Simulation summary

a m-HfO2(001) slab (10.3 Å film) was studied in HSE06@PBE, where its ionisation energy equals 8.32 eV. Neutral antisite Se on the Te sublattice (Se_{Te}) in a sheet of WSeTe (under +1.2% of biaxial strain in its plane, 36-atom cell) was studied in r2SCAN+rVV10 (remark: doubtful), where its ionisation energy equals 5.55 eV.